Simulation summary

N on O's site next to N on O's site in InGaZnO4 (P2/m) (Ga and Zn ordered in rows, charge +2, spin 1, on the O site with 2 Ga and 2 Zn at a mean 1.99 Å and the O site with 3 In and 1 Zn at a mean 2.12 Å, about C1 symmetry, nucleus: Ga with 4 O at 1.87 to 2.13 Å and 1 N at 2.00 Å, 2.81 Å from the atom with the most spin) was studied in PBEsol on HSE06 geometries (remark: the ground state is unsure), where its ⁶⁹Ga quadrupole coupling constant equals -15.3 MHz and its local spin population from Voronoi analysis equals 0.065 electrons. Mn on Ga's site in wurtzite GaN (P63mc) (charge +1, spin 3/2, about Cs symmetry, nucleus: Ga with 4 N at 1.93 to 2.01 Å, 3.21 Å from the atom with the most spin) was studied in PBEsol on HSE06 geometries, where its ⁶⁹Ga quadrupole coupling constant equals 18.5 MHz and its local spin population from Voronoi analysis equals 0.009 electrons. Within DD-PBE0 on HSE06 geometries, a silver-on-gallium substitution (AgGa) in β-Ga$_{2}$O$_{3}$ (C2/m) (charge +1, spin 1/2, on the Ga site with 6 O at a mean 2.00 Å, about C1 symmetry, nucleus: Ga with 6 O at 1.91 to 2.13 Å, 1.95 Å from the atom with the most spin) is found to have a ⁶⁹Ga quadrupole coupling constant of 8.39 MHz and a local spin population from Voronoi analysis of -0.002 electrons. Within DD-PBE0 on HSE06 geometries, a tungsten-on-hafnium substitution paired with a gallium-on-hafnium substitution (WHf–GaHf) in HfZrO$_{4}$ (Pc) (polar orthorhombic phase, Hf and Zr in alternate (001) planes, charge -1, spin 1, about C1 symmetry, nucleus: Ga with 5 O at 1.94 to 2.09 Å, part of the defect, 3.65 Å from the atom with the most spin) is found to have a ⁶⁹Ga quadrupole coupling constant of 9.02 MHz and a local spin population from Voronoi analysis of 0.006 electrons.